{"compound": "gas-phase dissociative ionization e⁻ + ZrCl3(NHMe) → ZrCl3 + NHMe⁺ (rearranged) + 2 e⁻", "method": "ωB97M-V//ωB97X-D3(BJ)", "remark": "not checked against measurements", "thermochemical threshold at 0 K [eV]": 9.95}
{"compound": "gas-phase ion-pair formation e⁻ + GaMe(OtBu) → GaMe⁺ + OtBu⁻ + e⁻", "method": "ωB97M-V//ωB97X-D3(BJ)", "remark": "not checked against measurements", "thermochemical threshold at 0 K [eV]": 8.35}